DFT results

[hybrid DFT (HSE06)] tetragonal Ga5InAs6 (P-4m2, no. 115), neutral Ga vacancy (site 3 of 3), simulation box of 24 atoms: theoretical widest gap near the Fermi level = 0.506 eV, theoretical gap between filled and empty levels = 0.000 eV
[rMS-RPBEl] orthorhombic AgSr2GeSi2 (Fmmm, no. 69), neutral O in an interstitial position, 24-atom supercell, elemental reference states (remark: doubtful: it includes the strain energy of another functional's geometry): formation energy = -2.94 eV
[DFT-PBEsol] orthorhombic Ni4Pt2FeMn (Pmm2, no. 25): density of states within about 0.4 eV of the Fermi level = 0.796 states/eV per atom, spin polarisation near the Fermi level = -15.39 %, largest spin moment on one atom = 3.460 μB
[PET-OMat-S (machine-learned potential)] Ga4Al5InP4Sb6 (Cm): shear modulus (Hill average) = 29.54 GPa, Young's modulus (Hill average) = 74.88 GPa, highest zone-centre vibration of the computed cell = 354.8 cm⁻¹, energy of mixing from Ga2Al3P2Sb3 and Ga2In3P2Sb3 in the R3m structure = 7.662 meV/atom, Poisson's ratio (Hill average) = 0.267, Vickers hardness (empirical estimate) = 4.461 GPa
[TM] ordered PtS0.5Se1.5, 2D form (remark: doubtful): electron affinity = 4.50 eV
[hybrid DFT (HSE06)] hexagonal NiTiSc (10-10) (P-62m, no. 189), 9.1 Å thick film: work function = 3.47 eV
[DFT (LDA)] BaSrAl4 (F-43m), neutral Sr-on-Ba antisite, 24-atom cell, from the pure elements (remark: doubtful: it includes the strain energy of another functional's geometry): formation energy = -0.10 eV
[DFT-PBEsol] tetragonal ordered CoGe0.2Si0.8 (P4/m, no. 83): volume = 10.8 Å³ per atom
[HSE12s] ordered Cd0.5Hg0.5Te, (001)-oriented slab, thickness: approx. 12 Å, indexing: ordered cell: electron affinity = 3.62 eV
[r²SCAN+SOC] orthorhombic RhIr (001) (Pmmn, no. 59), 10.8 Å thick film: theoretical band gap = 0.00 eV
[DFT-PBEsol] tetragonal Mo3Si4 (I4/mmm, no. 139), neutral antisite Si on the Mo sublattice (14-fold site), Si-rich limit, 35-atom supercell: formation energy = 0.97 eV
[DFT (r2SCAN)] TiWCoRu5Al4 (Pmm2): net magnetic moment = 0.01 μB per atom
[DFT-PBEsol] β-Ge3N4 (P63/m), Au substituting for Ge, 1 in 18: net spin moment of the cell = 1 μB, largest spin moment on one atom = 0.234 μB
[DFT (r2SCAN)] SrCuGa2Al (I-4m2), (100) surface, 8.4 Å film: theoretical band gap = 0.00 eV
[MS1] hexagonal In3Ti2Hf3 (P6_3/mcm, no. 193): density of states within about 0.4 eV of the Fermi level = 0.996 states/eV per atom
[DFT (LDA)] tetragonal Cu2YSb2S2O4 (I4/mmm, no. 139): density of states within about 0.4 eV of the Fermi level = 0.294 states/eV per atom